Simulation summary

When tetragonal Cu3HfTi in P4/nmm is calculated with r2SCAN, the states at Fermi level with spin-orbit coupling is 0.29 per eV per atom and the cohesive energy with spin-orbit coupling is 4.60 eV/atom.
When monoclinic Bi2Sb3TeY6 in C2/m is calculated with r2SCAN+rVV10, the states at Fermi level with spin-orbit coupling is 0.21 per eV per atom.
When tetragonal AlNi5Sb in P4/mmm is calculated with r2SCAN, the states at Fermi level with spin-orbit coupling is 0.34 per eV per atom.
We ran r2SCAN on tetragonal Sn2YZn in P4/mmm and found that its states at Fermi level with spin-orbit coupling is 0.47 per eV per atom.
We ran r2SCAN on tetragonal Cu2F8PbTl in I-4 and found that its states at Fermi level with spin-orbit coupling is 0.24 per eV per atom.
When LaPd2Bi in Pmmn is calculated with r2SCAN, the states at Fermi level with spin-orbit coupling is 0.22 per eV per atom.
When tetragonal Pt5SbZr in P4/mmm is calculated with r2SCAN, the states at Fermi level with spin-orbit coupling is 0.48 per eV per atom.
When tetragonal AuPd2Zn4 in I4/mmm is calculated with r2SCAN, the states at Fermi level with spin-orbit coupling is 0.28 per eV per atom.
When rhombohedral FeLi2O6Os in R3 is calculated with r2SCAN+U, the states at Fermi level with spin-orbit coupling is 0.18 per eV per atom.
We ran r2SCAN on AcIr3Ge2 in P6/mmm and found that its states at Fermi level with spin-orbit coupling is 0.23 per eV per atom.
We ran r2SCAN on MgHfIrZn in F-43m and found that its states at Fermi level with spin-orbit coupling is 0.52 per eV per atom and its cohesive energy with spin-orbit coupling is 4.44 eV/atom.
We ran r2SCAN on Rb2NpRu3O12 in P2 and found that its states at Fermi level with spin-orbit coupling is 0.33 per eV per atom.
When orthorhombic HfNi4Si4Zr2 in Immm is calculated with r2SCAN, the states at Fermi level with spin-orbit coupling is 0.24 per eV per atom and the cohesive energy with spin-orbit coupling is 5.80 eV/atom.
We ran r2SCAN on orthorhombic Au2CoLa5 in Pbam and found that its states at Fermi level with spin-orbit coupling is 1.05 per eV per atom.
We ran r2SCAN on orthorhombic BFe2W in Cmcm and found that its states at Fermi level with spin-orbit coupling is 0.42 per eV per atom and its cohesive energy with spin-orbit coupling is 5.92 eV/atom.
When orthorhombic Au14MnZn in Amm2 is calculated with r2SCAN, the states at Fermi level with spin-orbit coupling is 0.32 per eV per atom.
We ran r2SCAN on orthorhombic Ba3Fe2Sn7 in Cmmm and found that its states at Fermi level with spin-orbit coupling is 0.53 per eV per atom.
When monoclinic Ge2IrY2 in C2/m is calculated with r2SCAN, the states at Fermi level with spin-orbit coupling is 0.40 per eV per atom.
We ran r2SCAN on tetragonal BiCu3Pd4 in P4/mmm and found that its states at Fermi level with spin-orbit coupling is 0.35 per eV per atom.
We ran r2SCAN on monoclinic Ga9Ir3Sr2 in C2/c and found that its states at Fermi level with spin-orbit coupling is 0.34 per eV per atom.
When Y2Ta4In3C3 in C2/c is calculated with r2SCAN, the states at Fermi level with spin-orbit coupling is 0.40 per eV per atom.
We ran r2SCAN on cubic CrMoNbW in F-43m and found that its states at Fermi level with spin-orbit coupling is 0.58 per eV per atom.
When tetragonal CuPt9Sb2 in P4/mmm is calculated with r2SCAN, the states at Fermi level with spin-orbit coupling is 0.50 per eV per atom.
We ran r2SCAN on tetragonal AsPt4Sn3Sr2 in P-4m2 and found that its states at Fermi level with spin-orbit coupling is 0.44 per eV per atom.
We ran r2SCAN+rVV10 on monoclinic Ba3PuS9U2 in C2/m and found that its states at Fermi level with spin-orbit coupling is 0.49 per eV per atom.
We ran r2SCAN on La2CePt3Sn3 in Amm2 and found that its states at Fermi level with spin-orbit coupling is 0.30 per eV per atom.
When cubic InPtV6 in Pm-3 is calculated with r2SCAN, the states at Fermi level with spin-orbit coupling is 0.97 per eV per atom.
We ran r2SCAN+rVV10 on orthorhombic Sb2Tb in Cmce and found that its states at Fermi level with spin-orbit coupling is 0.24 per eV per atom.
We ran r2SCAN on orthorhombic Hf3ScZn4 in Pmmm and found that its states at Fermi level with spin-orbit coupling is 0.60 per eV per atom and its cohesive energy with spin-orbit coupling is 3.76 eV/atom.
When Nb3SnC2 in P63/mmc is calculated with r2SCAN, the states at Fermi level with spin-orbit coupling is 0.48 per eV per atom.
When monoclinic RbTe2V in C2/c is calculated with r2SCAN+rVV10, the states at Fermi level with spin-orbit coupling is 0.15 per eV per atom.
When orthorhombic La2Sn3Zn3 in Pmmm is calculated with r2SCAN, the states at Fermi level with spin-orbit coupling is 0.44 per eV per atom.